Computed values

According to r²SCAN, a (001)-oriented film of Li1 O2 Yb1 (around 7 angstroms thick, outermost ytterbium swapped out for iron) (remark: 4f moments left out) has a maximum atom-resolved spin moment of 4.058 Bohr magnetons.

At the r²SCAN level, tetragonal Br4 Cl2 Mn1 Tl2 (I4/mmm) shows a maximum atom-resolved spin moment of 3.089 Bohr magnetons.

According to WC, tetragonal As1 Mn1 O1 Zn1 (P4/nmm) has a maximum atom-resolved spin moment of 3.895 Bohr magnetons.

According to r²SCAN, a V_F× center in hexagonal Cu1 F3 (P6322) (24-atom simulation cell) has a maximum atom-resolved spin moment of 1.145 Bohr magnetons.

At the DFT-LDA level, a Sn_Ti center (next to 3 C and 3 N) in trigonal C1 Mo2 N3 Ti2 (P3m1) (substitution level 1/8) shows a maximum atom-resolved spin moment of 0.000 Bohr magnetons.

At the r²SCAN level, the (001) surface of RbTiSe2 (C2/c) (11.0 Å film) shows a maximum atom-resolved spin moment of 0.871 Bohr magnetons.

At the HISS level, the (11-20) face of rhombohedral Ba1 F6 Re1 (R-3m) (film 7.5 angstroms in thickness) shows a maximum atom-resolved spin moment of 1.800 Bohr magnetons.

At the MS1 level, a neutral H interstitial in LaInF6 (Fm-3m) (32-atom cell) (remark: doubtful: differences from other cells or methods may come from unequal k-meshes, smearings or other settings) shows a maximum atom-resolved spin moment of 0.384 Bohr magnetons.